Calculated properties

| crystal | space group | functional | energy spacing of the two uppermost valence bands [eV] |
|---|---|---|---|
| C14H19NO4 | P-1 | r2SCAN+rVV10 | 0.00 |
| In7GeIrO8 | F-43m, #216 | DFT (r2SCAN) | 0.00 |
| Nd2HfS5 | Pnma, #62 | DFT (r2SCAN) | 0.22 |
| Rb2CeNd2Se6 | C2/m | r2SCAN+rVV10 | 0.00 |
| Tl3CeBi3S8 | R-3m, #166 | r2SCAN+rVV10 | 0.29 |
| AgHfVO5 | C2/c, #15 | DFT (r2SCAN) | 0.00 |
| C11H13ON4Cl | P1, #1 | r2SCAN+rVV10 | 0.08 |
| monoclinic CoAs2 | - | DFT (r2SCAN) | 0.43 |
| C4H6N6O3 | C2/c, #15 | r2SCAN+rVV10 | 0.00 |
| LiAc4CuO8 | Cmmm, #65 | DFT (r2SCAN) | 0.04 |
| TlInGeCl6 | P312, #149 | r2SCAN+rVV10 | 1.23 |
| YCuSnSe3 | P2_1/m, #11 | r2SCAN+rVV10 | 0.08 |